DFT results

The reaction O-SnCl3* + NH3 → O-SnCl2(NH2)* + HCl (co-reactant's ligand exchange; following O-H* + SnCl4 → O-SnCl3* + HCl; the grafted Sn is bonded to one O of the surface) on (101) face of α-cristobalite (SiO2) bearing 4.9 single silanols (≡Si–OH) per square nanometre (cell area 1.63 nm²) was studied in r²SCAN+rVV10, where its saddle-point distance R(Sn···N) of the bond formed in the reaction equals 2.04 Å, its saddle-point distance R(H···O) of the bond formed in the reaction equals 1.03 Å, its saddle-point distance R(H···Cl) of the bond formed in the reaction equals 1.40 Å, its saddle-point distance R(N···H) of the bond broken in the reaction equals 1.64 Å, its saddle-point distance R(O···H) of the bond broken in the reaction equals 1.43 Å and its saddle-point distance R(Sn···Cl) of the bond broken in the reaction equals 3.39 Å.